Calculated properties

Formula & Space group & System & Theory & Remark & Result \\
\hline
3C-SiC & F$\bar{4}$3m & N$_{C}$-V$_{C}$ complex, 3C polytype, charge 0, spin 1/2, about Cs symmetry, nucleus: C with 4 Si at 1.87 to 1.89 Å, 1.87 Å from the atom with the most spin, mean of 2 alike & DFT-HSE06 & - & isotropic ¹³C hyperfine coupling a 12.9 MHz; axial ¹³C hyperfine coupling b (A∥ = a + 2b) 2.25 MHz; net spin on the atom (in its Voronoi cell) 0.021 electrons; net s spin on the atom (in its PAW sphere) 0.002 electrons; net p spin on the atom (in its PAW sphere) 0.010 electrons \\
C & Fd-3m & Cl on C's site, charge -1, spin 1, about C2v symmetry, nucleus: C with 4 C at 1.53 to 1.56 Å, 2.56 Å from the atom with the most spin, mean of 4 alike & r2SCAN on HSE06 geometries & in a test radical the isotropic part was over 25% off the all-electron value & isotropic ¹³C hyperfine coupling a 9.28 MHz; axial ¹³C hyperfine coupling b (A∥ = a + 2b) 0.70 MHz \\